Calculated properties

At the DFT (PBEsol) level, the clean ZrN(100) surface with an adsorbed Re_6 cluster (non-reacted adsorption configuration) (remark: the same calculation in r2SCAN+rVV10 missed its lab check; the flat form isn't level) shows an E(heaped or upright) − E(flat-lying) of -0.85 eV.

At the RPBE level, Pd4 cluster adsorbed on the bare (100) surface of distorted cubic TaN (non-reacted adsorption configuration) (remark: the same calculation in r2SCAN+rVV10 missed its lab check; a soft, vacancy-free slab, unlike the real crystal) shows an E(heaped or upright) − E(flat-lying) of 0.45 eV.

At the r2SCAN+rVV10 level, Pt_4 cluster on 1L-MoSe2 (non-reacted adsorption configuration) (remark: this method missed its lab check) shows an E(heaped or upright) − E(flat-lying) of -1.45 eV.

According to r2SCAN+rVV10, Mg_5 on clean Si(100)-p(2×2) with buckled dimers (non-reacted adsorption configuration) (remark: this method missed its lab check; an atom lies within the surface) has an E(heaped or upright) − E(flat-lying) of 0.98 eV.

According to r2SCAN+rVV10, Zn_3 on OH-covered monoclinic HfO2(-111) (terminal OH: 2.3 nm⁻², bridging OH: 2.3 nm⁻²) (non-reacted adsorption configuration) (remark: this method missed its lab check) has an E(heaped or upright) − E(flat-lying) of 0.13 eV.

At the r2SCAN+rVV10 level, an adsorbed Nb2 cluster on the basal plane of monolayer 1T-HfS2 (non-reacted adsorption configuration) (remark: this method missed its lab check) shows an E(heaped or upright) − E(flat-lying) of 2.35 eV.

At the DFT (PBEsol) level, an adsorbed Bi2 cluster on the basal plane of monolayer 1T-PtSe2 (non-reacted adsorption configuration) (remark: the same calculation in r2SCAN+rVV10 missed its lab check) shows an E(heaped or upright) − E(flat-lying) of 0.32 eV.

According to DFT (PBEsol), the Ni_4 cluster on the clean wurtzite ZnO(10-10) surface (non-reacted adsorption configuration) (remark: the same calculation in r2SCAN+rVV10 missed its lab check; the flat form isn't level) has an E(heaped or upright) − E(flat-lying) of 0.06 eV.